DFT results

With Stillinger-Weber (force field), we obtain for Cd4S6SeZn3 in R3m (+1% biaxial strain in the (0001) plane, other dimensions held) a lowest zone-centre optic mode frequency (negative when imaginary) of 33.73 cm-1. With HSE12s, we obtain for AsAuPb in P3m1 a lowest zone-centre optic mode frequency (negative when imaginary) of 41.48 cm-1. Calculations on Ca2F6Sr in P-31m (-0.8% biaxial strain in the (0001) plane) with PBEsol yield a lowest zone-centre optic mode frequency (negative when imaginary) of 78.64 cm-1. Calculations on CuHfSc2 in P4/mmm (+1% uniaxial strain along [001], other dimensions held) with PBEsol yield a lowest zone-centre optic mode frequency (negative when imaginary) of 104.0 cm-1. Calculations on Ba2CuGe2Zn in P-6m2 with PET-OMAD-S (machine-learned potential) yield a lowest zone-centre optic mode frequency (negative when imaginary) of 59.04 cm-1. Calculations on CrF6 in R-3 (at 2 GPa) with LDA yield a lowest zone-centre optic mode frequency (negative when imaginary) of 123.8 cm-1. With PET-OMat-S (machine-learned potential), we obtain for RbK3Na2As2 in P3m1 (-2% uniaxial strain along [11-20]) a lowest zone-centre optic mode frequency (negative when imaginary) of 47.31 cm-1. Calculations on RbSbSr in P4/nmm with r2SCAN yield a lowest zone-centre optic mode frequency (negative when imaginary) of 30.34 cm-1. Calculations on ordered Cd0.5Hg0.5BeTe2 in P3m1 with PET-OMat-S (machine-learned potential) yield a lowest zone-centre optic mode frequency (negative when imaginary) of 19.77 cm-1. Calculations on NaNbS3 in R-3 with PBEsol yield a lowest zone-centre optic mode frequency (negative when imaginary) of 59.93 cm-1, an average ε∞ of 9.207 and an orientationally averaged refractive index in the long-wavelength limit of 3.034. Calculations on AsFrNa2O4 in I-42m with PET-MAD-S 1.6 (machine-learned potential) yield a lowest zone-centre optic mode frequency (negative when imaginary) of 77.73 cm-1. Calculations on GeSi3C6 in Cm (at 5 GPa) with r2SCAN yield a lowest zone-centre optic mode frequency (negative when imaginary) of 159.3 cm-1.